Formula & Space group & System & Theory & Remark & Result \\
\hline
InOCl & - & sheet, +2.4% biaxial strain in its plane & DFT-PBE & - & IP 7.84 eV \\
HgMg2SeTe2 & No. 156 & - & WC & without LO-TO splitting & maximum zone-center phonon frequency (no LO-TO splitting) 273 cm⁻¹ \\
GeMoS4 & No. 74 & - & PET-MAD-S 1.6 (machine-learned potential) & - & formation energy -0.51 eV per atom \\
Al6Zn3Nb4Si3 & No. 25 & - & DFT-PBE & - & DOS near EF (about ±0.4 eV) 0.270 states/eV per atom \\
ordered Ga0.5Al0.5Sb & No. 156 & -1.5% (11-20) biaxial strain & DFT (LDA) & - & E(ε) − E(0) 4.778 meV/atom; mean in-plane stress σ∥ (positive = tensile) -1.829 GPa \\
ordered Ga0.75Al0.25As & No. 115 & -1% (001) biaxial strain & GFN1-xTB (tight binding) & without LO-TO splitting & maximum zone-center phonon frequency (no LO-TO splitting) 344 cm⁻¹ \\
Al4N3Sb & No. 156 & - & PBE+D3(BJ) & doubtful: the cells may differ in a second way, such as a distortion that only some of them made, so their differences needn't come from the stated change & DOS near EF (about ±0.4 eV) 0.111 states/eV per atom \\
NbLiO2 & No. 164 & - & DFT-PBEsol & - & DOS near EF (about ±0.4 eV) 0.298 states/eV per atom; total energy with respect to the P63/mmc-ordered phase 506.0 meV/atom \\
NiCuAgPt & No. 47 & - & DFT-PBE & doubtful & largest atomic spin magnetic moment 0.253 μ_B \\
TiBaO3 & No. 38 & +2.4% (100) biaxial strain & DFT-r2SCAN & - & E(ε) − E(0) 5.822 meV/atom; mean in-plane stress σ∥ (positive = tensile) 3.047 GPa \\
NiMnPtPdCo2Fe2 & No. 160 & pressure: 6 GPa & optB86b-vdW & - & magnetic moment per atom 1.71 μB/atom \\
In8AsPSb6 & No. 44 & under uniaxial strain of -0.75% in the [100] direction & DFT-PBE & - & average volume per atom 34.2 Å^3/atom \\